Computed values

Within rev-vdW-DF2//r2SCAN+rVV10, the reaction HF(g) → HF(surface, split or whole) on fluorinated MgO(111) (13.1 bridging F nm⁻²) with 6.6 HF nm⁻² adsorbed (0.92 nm² supercell) (remark: not checked against measurements; a rebuilt layer, which a real surface needn't reach) is found to have a mean reaction energy (from zero up to this coverage) of -1.19 eV and a mean reaction energy (from 4.4 per nm² up to this coverage) of -1.53 eV.
Co(iPr-dad)2 adsorbed on Co/Si-terminated CoSi(100) precovered with 3.8 I per nm² (1.56 nm² cell, iPr-dad: 1,4-diisopropyl-1,4-diazabutadiene) was studied in rev-vdW-DF2 (remark: the search may have missed a lower arrangement of the layer), where its net Bader charge on the adsorbate equals 0.61 e, its work function change on adsorption equals -1.33 eV and its highest harmonic wavenumber of the adsorbate equals 3101 cm-1.
Within rev-vdW-DF2, the band of the Si-O stretch of OH bonded to Si (mixed with the motion of the slab's own bonds; 3 modes per cell) at the reacting site after the step Al-O-H* + HfCl4 → Al-O-HfCl3* + HCl (earlier: AlMe3 monomer binds at O-H and loses Me as CH4, then H2O replaces the grafted group's Me with OH, releasing CH4 (twice)) on α-cristobalite SiO$_{2}$(101) surface with 4.9 single silanol groups per nm² (1.6 nm² surface cell) (remark: such values missed their lab check in r2SCAN+rVV10; the product may have lower forms) is found to have a harmonic wavenumber (intensity-weighted mean) of 939 cm-1.
the reaction 1/14 Mo5Si3(s) + Si2Cl6(g) → 5/14 MoSi2(s) + 3/2 SiCl4(g) was studied in r2SCAN+rVV10//rev-vdW-DF2 (remark: not checked against measurements), where its electronic reaction energy equals -0.45 eV, its reaction free energy with each gas at 1 bar (200 °C) equals -0.70 eV, its reaction free energy with each gas at 1 bar (300 °C) equals -0.75 eV and its reaction free energy with each gas at 1 bar (400 °C) equals -0.79 eV.
Within B3LYP-D4/C-PCM, the intermediate in the aqueous oxidation of the Ge-Ge bond of GeH(OH)2-GeH3 (a cluster model of germanium) by ClO⁻ (3 further explicit waters, etchant at 1 mol/L, multistep oxidation; at this point: adduct) is found to have a Ge-Ge distance (bond to the leaving group) of 2.454 Å.
Within PBE0-D4//rev-vdW-DF2, solid Rh(C10H16)(C5Me5) (C10H16 has SMILES CC1=C(C)C(C)C(C)=C1C) (molecular crystal, space group Pbca, 8 formula units per primitive cell) (remark: the same calculation in rev-vdW-DF2 missed its lab check on differences between like compounds) is found to have a static sublimation energy (no vibrations) of 92.0 kJ/mol, a sublimation enthalpy at 298 K (estimated as the static energy minus 2RT) of 87.0 kJ/mol and a D4 dispersion part of the static sublimation energy of 107.2 kJ/mol.
the exchange reaction InF3(g) + SnCl4(g) → InClF2(g) + SnCl3F(g) was studied in PW6B95-D3(BJ)//ωB97X-D3(BJ) (remark: not checked against measurements), where its reaction enthalpy at 298 K equals -30.2 kJ/mol.
gaseous Mo(PH3) (name: (phosphine)molybdenum) was studied in r2SCAN-D4//ωB97X-D3(BJ) (remark: not checked against measurements), where its anion vertical detachment energy (the anion is in loosely held pieces) equals 0.40 eV.
Within r2SCAN+rVV10, hydroxylated α-Al2O3(1-102), with 4.1 terminal OH and 4.1 bridging OH per nm², after replacing 5.8 OH per nm² by Cl (1.22 nm² supercell) (remark: a rebuilt layer, which a real surface needn't reach; from a provisional projection; the starting surface has a lower form) is found to have a mean ICOHP of the intact back bonds to O before the modification (surface Al bonded to 1 Cl of the added atoms) of -4.42 eV and a mean ICOHP of the intact back bonds to O after the modification (surface Al bonded to 1 Cl of the added atoms) of -4.51 eV.
Within HSE06-D3(BJ) on r2SCAN+rVV10 geometries, monolayer SnSSe on monolayer SnS$_{2}$, S-Sn-Se from the bottom, in AbC BcA stacking (bottom-up stacking notation, uppercase anions, strained into a commensurate 1×1 cell) (remark: not checked against measurements) is found to have an electrostatic potential step (vacuum above minus below) of 318.4 mV.
Os migration by the vacancy mechanism in WC (P-6m2) (on C's site, paired with a vacancy of C) was studied in r²SCAN (remark: not checked against measurements; the host rearranges differently round the pair and the lone vacancy), where its solute-vacancy binding energy (positive if they attract) equals 1.46 eV.
Within transition-state theory on RPBE with r2SCAN+rVV10's prefactor, one adsorbed Al atom at an A-type step (square microfacet) of Al(111) with an alternating Al–Bi step edge (remark: the same calculation in r2SCAN+rVV10 missed its lab check on barriers; the adatom is metastable, as it's lower once it enters or rearranges the surface; the added element's arrangement is assumed) is found to have a rate per path of hopping along the step's foot (25 °C) of 2.8e+09 s⁻¹, a rate per path of hopping along the step's foot (100 °C) of 1.2e+10 s⁻¹, a rate per path of hopping along the step's foot (250 °C) of 6.1e+10 s⁻¹ and a rate per path of hopping along the step's foot (400 °C) of 1.5e+11 s⁻¹.